With r2SCAN+D3(BJ), we obtain for a neutral vacancy on the S sublattice (V_S) (site 2 of 3) in Sn5S6Se4 in P-3m1 (45-atom supercell, elemental reference states) a defect formation enthalpy ΔHf of 1.84 eV.
With PBEsol, we obtain for a neutral Ti-on-Zr antisite defect (Ti_Zr) in CrTi2ZrN4 in P4/mmm (32-atom supercell, elemental reference states) a defect formation enthalpy ΔHf of -0.54 eV.